Calculations on the tetragonal Mo3W5(110) surface [P4/mmm] (4.4 Å thick film) with r2SCAN+SOC yield a calculated band gap of 0.00 eV.

With DFT-HSE06, we obtain for the monoclinic CuScSSe(100) surface [C2/m] (18.6 Å thick film) a calculated band gap of 1.71 eV.

Calculations on the tetragonal Pt4MoW(110) surface [P4/mmm] (5.8 Å thick film) with SCAN+rVV10 yield a calculated band gap of 0.00 eV.

With DFT-HSE06, we obtain for the (100) surface of LaTl5S4 [C2/m] (16.6 Å film) a calculated band gap of 1.72 eV.